{"compound": "tetragonal Ni2LaGeSb", "space_group": "P4/nmm", "method": "RPBE", "remark": "−0.12 eV on another face", "DFT (RPBE) adsorption energy for H* [eV]": -0.437}
{"compound": "orthorhombic Al2Sr3Si2", "space_group": "Immm", "system": "(001)-oriented surface", "method": "RPBE", "DFT (RPBE) adsorption energy for H* [eV]": 0.02}
{"compound": "orthorhombic Zn8Pd3La3", "space_group": "Immm", "system": "(001)-oriented surface", "method": "RPBE", "DFT (RPBE) adsorption energy for H* [eV]": -0.35}
{"compound": "tetragonal Cd14MgSc", "space_group": "P4/mmm", "system": "(101)-oriented surface", "method": "RPBE", "remark": "relaxed again to a volume 10% larger than its try's", "DFT (RPBE) adsorption energy for H* [eV]": 0.04, "DFT (RPBE) adsorption energy for O* [eV]": -0.99, "RPBE adsorption energy difference E_ads(H) − E_ads(O) [eV]": 1.03}
{"compound": "tetragonal Ga2NiCo", "space_group": "P4/mmm", "system": "(102)-oriented surface", "method": "RPBE", "DFT (RPBE) adsorption energy for H* [eV]": -0.16, "DFT (RPBE) adsorption energy for O* [eV]": 0.44, "RPBE adsorption energy difference E_ads(H) − E_ads(O) [eV]": -0.60}
{"compound": "cubic GaTi3O", "space_group": "Pm-3m", "system": "(100)-oriented surface, slab: large", "method": "RPBE", "DFT (RPBE) adsorption energy for H* [eV]": -0.42}
{"compound": "orthorhombic Ga7Sr2Na", "space_group": "C222", "system": "(011)-oriented surface", "method": "RPBE", "remark": "relaxed again to a volume 9% larger than its try's", "DFT (RPBE) adsorption energy for H* [eV]": -0.24}
{"compound": "rhombohedral Fe2Ge3", "space_group": "R-3c", "system": "(01-12)-oriented surface, slab: large", "method": "RPBE", "DFT (RPBE) adsorption energy for H* [eV]": -0.27, "DFT (RPBE) adsorption energy for N* [eV]": 0.92, "RPBE adsorption energy difference E_ads(H) − E_ads(N) [eV]": -1.196}